Computed values

Compound & Symmetry & Case & Method & Remark & Result \\
\hline
In4PAs2Sb & Amm2 & - & PBE & doubtful & θ$_{D}$ from elastic constants 228.1 K \\
Ag1 In1 & #156 & uniaxial strain ε = +0.8% along [0001] & PBE & - & average band velocity magnitude at E$_{F}$ 9.255 10⁵ m/s \\
Ag2 Ge1 O3 & #36 & - & PBEsol & - & ΔE$_{f}$ -0.86 eV/atom \\
Ag2 Cu1 Mo2 & #107 & - & r2SCAN & doubtful: it includes the strain energy of another functional's geometry & ΔE$_{f}$ 0.44 eV/atom \\
NaMnO2 & P-1 & -3.6% biaxial strain in the (001) plane & r2SCAN & - & net magnetic moment μ 0.00 μB/atom \\
Al1 Ga2 O6 Sc1 & #146 & uniaxial strain ε = +1.2% along [0001] & PBEsol & - & theoretical minimum direct energy gap 4.201 eV \\
SrMnCO2 & Pmmm & +2% uniaxial strain along [100], other dimensions held & r2SCAN & - & net magnetic moment μ 0.00 μB/atom \\
Al1 Ga1 In2 Se6 & #8 & - & r2SCAN & - & theoretical minimum direct energy gap 1.283 eV \\
Ga3 N1 P1 Sb1 & #156 & - & PET-OMAD-S (machine-learned potential) & - & stiffness matrix element C44 28.08 GPa; ν (Hill average) 0.352; speed of sound (longitudinal, polycrystalline) 4.518 km/s; transverse sound velocity v$_{t}$ of the polycrystalline aggregate 2.161 km/s; θ$_{D}$ from elastic constants 269.2 K \\
Cu2 Mg1 & #139 & uniaxial strain ε = -1.5% along [100] & PBE & - & electronic density of states near the Fermi level (within about 0.2 eV) 0.317 states/eV per atom; average band velocity magnitude at E$_{F}$ 10.51 10⁵ m/s; σ$_{uniaxial}$ (tensile > 0) 0.613 GPa \\
Hf1 N3 Ti1 W1 & #156 & - & PET-MAD-S 1.6 (machine-learned potential) & doubtful: it relaxed to a cell whose proportions differ from the given one's by over 8% & average volume per atom 10.5 Å3/atom \\
Al2 Ba1 O6 Ti1 & #123 & - & PBE & - & orientationally averaged effective hole mass (harmonic average) 1.744 m_e \\
TaWRh6 & P4/mmm & - & PBE & without LO-TO splitting & top zone-centre optical mode 230 cm-1 \\
Ag10 K1 Y1 & #191 & uniaxial strain ε = -0.8% along [1-100] & PBEsol & - & cell parameter a 5.500 Å; c 9.179 Å; ρ 8.284 g/cc; average nearest-neighbor distance 2.832 Å; shortest bond length from K to its first coordination sphere 3.169 Å; longest K–neighbour distance in the first coordination sphere 3.615 Å \\
NaAgCl2 & P4/mmm & - & PBEsol+SOC & - & orientationally averaged effective hole mass (harmonic average) 0.725 m_e \\
Al1 C2 Ta3 & #194 & - & LDA & doubtful: it includes the strain energy of another functional's geometry & ΔE$_{f}$ -0.63 eV/atom \\
Ti1 W2 & #65 & -0.75% isotropic strain within the (001) plane & MACE-MPA-0 (machine-learned potential) & - & strain energy per atom 2.177 meV per atom; mean in-plane stress (negative in compression) -2.938 GPa \\
Co1 Fe1 Pd1 & #156 & uniaxial strain ε = -1% along [0001] & EAM (force field) & - & strain energy per atom 0.873 meV per atom; σ$_{uniaxial}$ (tensile > 0) -2.194 GPa \\
BaAl2PbO6 & P4/mmm & - & RPBE & doubtful: it includes the strain energy of another functional's geometry & ΔE$_{f}$ -1.86 eV/atom \\
Ge2 O6 Sn1 Ti1 & #99 & - & PBEsol+U & - & theoretical electronic band gap 1.03 eV \\
sulvanite-type Cu$_{3}$TaSe$_{4}$ & - & uniaxial strain ε = +0.8% along [111] & r2SCAN+D3(BJ) & - & electron band mass 1.04 m_e \\
BaSrMn2O5 & Pmc21 & no spin & PBE & - & theoretical electronic band gap 0.00 eV \\
S5 Se1 Sn3 & #156 & at 1.5 GPa & PET-MAD-S 1.6+D3(BJ) (machine-learned potential) & - & average volume per atom 22.4 Å3/atom \\
Ga4 Sn1 Te7 & #164 & at the lattice parameters of GeGa$_{4}$Te$_{7}$ & PBE+D3(BJ) & - & electronic density of states near the Fermi level (within about 0.4 eV) 0.427 states/eV per atom \\